DFT results

Cu1 Ga2 P1 S1 Se1 in C222$_{1}$, No. 20 was studied in HSE06 hybrid DFT, where its shear modulus (Hill average) equals 39.76 GPa, its Young's modulus (Hill average) equals 101.7 GPa, its energy of mixing from CuGa2PSe2 and CuGa2PS2 in the I-4m2 structure equals 0.035 meV/atom, its Poisson's ratio (Hill average) equals 0.279, its longitudinal speed of sound in a polycrystal equals 5.271 km/s and its transverse speed of sound in a polycrystal equals 2.920 km/s.
The point defect S$_{\mathrm{N}}$ (next to 3 Ta and 3 Ti) in Al2 N2 Ta1 Ti3 in P3m1, No. 156 (1 out of 8) was studied in mBEEF (remark: doubtful: it includes the strain energy of another functional's geometry), where its substitution energy equals 3.2 eV.
The (11-20) surface of Rb4SSe in R-3m (11.0 Å film) was studied in LAK (remark: doubtful: it includes the strain energy of another functional's geometry), where its surface energy equals 0.3 J/m2.
Sn substituting for Sb (site 1 of 4) in In3Ga2PSb4 in Imm2 (1 in 12) was studied in PET-OMat-S (machine-learned potential), where its substitution energy equals 0.5 eV.